1. Ta5W (P4/mmm): DFT (PBEsol) electron-phonon resistivity at 300 K 12.3 micro-ohm cm
2. MoIrGe (F-43m), on the lattice of TiIrGe: DFT (r2SCAN) electron-phonon resistivity at 300 K 34.2 micro-ohm cm
3. Nb4GaGeC2 (P-6m2, No. 187): DFT (PBEsol) electron-phonon resistivity at 300 K 21.4 micro-ohm cm
4. V7Al (Cmmm): DFT (PBEsol) (remark: doubtful) electron-phonon resistivity at 300 K 94.8 micro-ohm cm